Calculated properties

## ruthenium impurity at the CSL Σ9 (114)[1-10] symmetric tilt boundary in fcc rhodium, solute on the Rh site 0.7 Å away from the interface plane, boundary area of 1.23 nm² per solute atom
r2SCAN meta-GGA results
remark: this method missed its lab check
dopant or impurity segregation energy, bulk Rh substitutional site as zero (negative if trapped): -0.04 eV

## Zr at the coincidence interface of Rh(111) with Ti-terminated TiN(111), substituting on the most compressed Rh site, one solute atom per 1.00 nm², matched at 16:13 surface cells, rotated by 13.9°, TiN strained by -0.4% and -0.4%
r2SCAN meta-GGA results
remark: not checked against measurements; an idealized interface, with no sites tried inside the TiN
dopant or impurity segregation energy, bulk Rh substitutional site as zero (negative if trapped): 0.29 eV

## Si at the coincidence interface of Rh(111) with Ti(0001), one solute atom per 1.00 nm², matched at 16:13 surface cells, rotated by 13.9°, Ti strained by 1.6% and 1.6%
RPBE results
remark: not checked against measurements; an idealized interface, with no sites tried inside the Ti; a lower structure may exist
segregation energy at the most stable site, relative to a substitutional site in bulk Rh (negative = favorable segregation): 0.03 eV